crystal & symmetry & case & method & result & observed \\
\hline
CaReN$_{3}$ & C2/c & - & DFT-r2SCAN & theoretical energy gap 2.22 eV & - \\
Ag2ZnSnS4 & I-42m & - & HSEsol & ΔH$_{f}$ -0.48 eV atom⁻¹ & - \\
defect chalcopyrite CdGa2S4 & I-4 & - & DFT-HSE06 & theoretical energy gap 3.27 eV & band gap = 3.44 eV (single crystal, photoelectric measurements) \\
CaNi$_{4}$B & P6/mmm & - & DFT-r2SCAN & degree of current spin polarization (negative when minority-spin dominated) 0.00 %; minimum directional plasma frequency 3.11 eV; ω$_{p}$ (maximum over directions) 3.26 eV; ρλ product 17.2 10⁻¹⁶ Ω m²; ρλ figure of merit along the optimum axis 17.0 10⁻¹⁶ Ω m²; resistivity–mean free path product along the least favorable axis 17.5 10⁻¹⁶ Ω m² & - \\
SiTe & Pnma & - & r2SCAN+D4 & bulk modulus K 22 GPa & - \\
PtIn$_{6}$Ga$_{2}$O$_{8}$ & Fm-3m & - & DFT-r2SCAN & cell volume per atom 14.8 Å³/atom & - \\
LaAg2Zn3 & P6/mmm & (11-20) surface & DFT-r2SCAN & work function 3.68 eV & - \\
Sc$_{4}$AsS$_{3}$ & I4/mmm & - & DFT-r2SCAN & ΔH$_{f}$ -1.99 eV atom⁻¹ & - \\